{"formula": "vanthoffite Na6Mg(SO4)4", "xc": "r2SCAN meta-GGA", "electron band mass [mₑ]": 0.54}
{"formula": "triclinic Au1 O8 Rb1 Se2", "sg": "P-1", "xc": "HSE06 hybrid DFT", "theoretical direct band gap [eV]": 3.81, "bandgap calculated with spin–orbit coupling (SOC) [eV]": 3.71, "theoretical lowest direct bandgap including spin-orbit interaction [eV]": 3.88}
{"formula": "monoclinic Mo2 Ta1 Te6", "sg": "C2/m", "xc": "r2SCAN+rVV10", "second-order elastic constant C11 [GPa]": 32.4, "second-order elastic constant C12 [GPa]": 21.1, "second-order elastic constant C13 [GPa]": 25.9, "second-order elastic constant C22 [GPa]": 121, "second-order elastic constant C23 [GPa]": 15.5, "second-order elastic constant C33 [GPa]": 113}
{"formula": "tetragonal Ba1 Pd1 Pt1 Sb2", "sg": "I4/mmm", "xc": "r2SCAN+rVV10", "volume per atom [Å³/atom]": 24.3}
{"formula": "tetragonal Pd1 Sc1 Sn4", "sg": "I4/mcm", "xc": "r2SCAN meta-GGA", "second-order elastic constant C11 [GPa]": 130, "second-order elastic constant C12 [GPa]": 54.1, "second-order elastic constant C13 [GPa]": 48.4, "second-order elastic constant C33 [GPa]": 107, "second-order elastic constant C44 [GPa]": 21.1, "second-order elastic constant C66 [GPa]": 37.0}
{"formula": "monoclinic C11H17NO6", "sg": "P2_1", "xc": "r2SCAN+rVV10", "number of electrons in occupied 2p states per N atom": 3.6, "normalized first moment of the occupied N 2p projected density of states about the VBM [eV]": -4.58}
{"formula": "monoclinic In1 Mn1 Se3 Ti1", "sg": "P2_1/m", "xc": "r2SCAN meta-GGA", "remark": "With all its spins parallel, the crystal lies 27 meV per spin above this order in r2SCAN, which is far less than in the model. So its spins don't follow the model, and none of these values can be relied on", "mean combined spin moment of each Mn atom and the polarization it induces [μB]": 4.54, "mean combined spin moment of each Ti atom and the polarization it induces [μB]": 0.77}
{"formula": "orthorhombic Ir1 Ru5 V2", "sg": "Amm2", "xc": "r2SCAN meta-GGA", "Js [T]": 0.065, "degree of spin polarisation at the Fermi energy [%]": 9}